Computed values

[PET-OMat-S (machine-learned potential)] Hf2VC3 [C2/m]: shear modulus (Hill average) = 169.4 GPa, Young's modulus (Hill average) = 412.7 GPa